Calculated properties

Sn-doped anatase TiO₂ (5 Sn replacing Ti per 8 f.u.), SG P2, 1 SQS cell, unstressed, ideal-anatase axes a ≤ b by r2SCAN+rVV10 (remark: not checked against measurements) => length of lattice vector a 3.895 Å, lattice parameter b 3.895 Å, c-axis lattice constant 10.099 Å, V/Z 38.30 Å3, maximum lattice angle deviation from 90° 0.1 degrees
gas-phase reaction CdMe → Cd + Me by PBE0-D3(BJ) => bond dissociation enthalpy at 298 K 51.3 kJ/mol, reaction entropy at 298 K and 1 bar 99 J/(mol K)
β-silicon carbide, Pd interstitial (Pdᵢ), at the energy minimum of the migration path by DFT-r2SCAN (remark: a rival form or path lies close; not checked against measurements) => defect relaxation volume for q = 0 18.0 Å3
gas-phase abstraction TiCpCl3 + SiH3 → TiCpCl2 + SiH3Cl by r2SCAN-D4//ωB97X-D3(BJ) (remark: the same calculation in ωB97M-V missed its lab check on transition metals' reaction enthalpies) => ΔrH(298 K) -71.7 kJ/mol